PBE0 run on Al2Ga4NP5 (P3m1, #156), neutral aluminum vacancy defect (site 2 of 2), supercell size: 36 atoms (remark: doubtful: the moment doesn't fit the electron count, so bands are partly filled on this k-mesh) finished: cell spin magnetic moment = 1.5 μ_B, largest local magnetic moment (spin contribution) = 0.093 μ_B
AM05+U run on ZrLa2SrO6 (R3, #146), substitutional vanadium impurity at the zirconium site, substituted fraction x = 1/4 finished: cell spin magnetic moment = 1 μ_B, largest local magnetic moment (spin contribution) = 0.996 μ_B
r2SCAN run on ferroelectric RDP (rubidium dihydrogen orthophosphate), substitutional fluorine impurity at the oxygen site (next to 1 H and 1 P), substituted fraction x = 1/16 (remark: doubtful) finished: cell spin magnetic moment = 0.407 μ_B, largest local magnetic moment (spin contribution) = 0.009 μ_B
SCAN run on ordered Mg0.5Zn0.5O (I-42d, #122), substitutional manganese impurity at the zinc site, (001)-oriented, in-plane biaxial strain of +0.75%, 1 of 8 sites doped finished: cell spin magnetic moment = 5 μ_B, largest local magnetic moment (spin contribution) = 4.394 μ_B
r2SCAN run on CaSnO3 (calcium metastannate) (R-3, #148), substitutional iron impurity at the tin site, substituted fraction x = 1/8 finished: cell spin magnetic moment = 4 μ_B, largest local magnetic moment (spin contribution) = 3.448 μ_B
PBEsol+SOC run on ordered SnS1.5Se0.5 (C2, #5), substitutional antimony impurity at the sulfur site (site 2 of 2), substituted fraction x = 1/18 finished: cell spin magnetic moment = 0.995 μ_B, largest local magnetic moment (spin contribution) = 0.302 μ_B, magnitude of the largest atomic orbital magnetic moment = 0.008 μ_B
r2SCAN+rVV10 run on Ag2Cr2SbS6 (C2/m, #12), substitutional niobium impurity at the chromium site, substituted fraction x = 1/6 finished: cell spin magnetic moment = 14 μ_B, largest local magnetic moment (spin contribution) = 2.805 μ_B
r2SCAN+D3(BJ)-ATM run on KHSeO3 (potassium biselenite) (P-1, #2), substitutional nitrogen impurity at the oxygen site (next to 1 H and 1 Se), substituted fraction x = 1/12 finished: cell spin magnetic moment = 1 μ_B, largest local magnetic moment (spin contribution) = 0.599 μ_B
r2SCAN+rVV10 run on ordered Ga0.5Al0.5Se0.875S0.125 (P3m1, #156), neutral aluminum vacancy defect (site 2 of 4), supercell size: 48 atoms (remark: doubtful: the moment doesn't fit the electron count, so bands are partly filled on this k-mesh) finished: cell spin magnetic moment = 0.625 μ_B, largest local magnetic moment (spin contribution) = 0.040 μ_B
HSE06 run on CrTiSr2O6 (Fm-3m, #225), substitutional sulfur impurity at the oxygen site, substituted fraction x = 1/24 finished: cell spin magnetic moment = 8 μ_B, largest local magnetic moment (spin contribution) = 1.782 μ_B
PBEsol+U run on Al2Fe3Si3 (P-1, #2), substitutional selenium impurity at the silicon site (11-fold site), substituted fraction x = 1/12 finished: cell spin magnetic moment = 14 μ_B, largest local magnetic moment (spin contribution) = 1.863 μ_B
r2SCAN+D3(BJ)-ATM run on PdLa2BaO5 (P4/mbm, #127), substitutional phosphorus impurity at the oxygen site (6-fold site), substituted fraction x = 1/20 finished: cell spin magnetic moment = 1 μ_B, largest local magnetic moment (spin contribution) = 0.307 μ_B
mBEEF run on zinc-blende indium monoantimonide, substitutional cobalt impurity at the indium site, substituted fraction x = 1/16 (remark: doubtful: the moment doesn't fit the electron count, so bands are partly filled on this k-mesh) finished: cell spin magnetic moment = 2.888 μ_B, largest local magnetic moment (spin contribution) = 2.120 μ_B
LDA run on In4S3Se3 (Cm), neutral In vacancy (site 1 of 4), 30-atom cell finished: cell spin magnetic moment = 1 μ_B, largest local magnetic moment (spin contribution) = 0.471 μ_B
r2SCAN+rVV10 run on AuCo4Zr (F-43m, #216), neutral gold vacancy defect, supercell size: 24 atoms (remark: doubtful) finished: cell spin magnetic moment = 23.57 μ_B
vdW-DF-cx run on CuBC4N4 (copper(I) tetracyanoborate) (P-43m, #215), substitutional tin impurity at the boron site, substituted fraction x = 1/4 finished: cell spin magnetic moment = 1 μ_B, largest local magnetic moment (spin contribution) = 0.170 μ_B
TASK run on YK3B2O6 (Pnnm, #58), substitutional chlorine impurity at the oxygen site (site 2 of 2), substituted fraction x = 1/24 finished: cell spin magnetic moment = 1 μ_B, largest local magnetic moment (spin contribution) = 0.021 μ_B
HISS run on copper(II) aluminate spinel, substitutional chlorine impurity at the oxygen site, doped with 12.5% chlorine finished: cell spin magnetic moment = 1 μ_B, largest local magnetic moment (spin contribution) = 0.566 μ_B
optB88-vdW run on scheelite-type barium tungsten oxide (I41/a, #88), substitutional sodium impurity at the barium site, substituted fraction x = 1/8 finished: cell spin magnetic moment = 0.974 μ_B, largest local magnetic moment (spin contribution) = 0.064 μ_B
optB86b-vdW+U run on Zn3V2O8 (Cmce), Hf substituting for V, 1 in 4 (remark: doubtful) finished: cell spin magnetic moment = 0.934 μ_B
HSE06 run on CuSbSe (P213, #198), substitutional manganese impurity at the copper site, doped with 25% manganese finished: cell spin magnetic moment = 2.551 μ_B, largest local magnetic moment (spin contribution) = 3.472 μ_B
MS-PBEl run on Al8Fe5 (I-43m, #217), substitutional osmium impurity at the iron site (13-fold site), substituted fraction x = 1/10 (remark: doubtful) finished: cell spin magnetic moment = 15.81 μ_B
r2SCAN run on RaB2SnO6 (R-3, #148), neutral tin vacancy defect, supercell size: 40 atoms finished: cell spin magnetic moment = 4 μ_B, largest local magnetic moment (spin contribution) = 0.368 μ_B
PBEsol run on SnCoSc2O6 (R3, #146), neutral scandium-on-cobalt antisite defect, supercell size: 40 atoms finished: cell spin magnetic moment = 8 μ_B, largest local magnetic moment (spin contribution) = 2.324 μ_B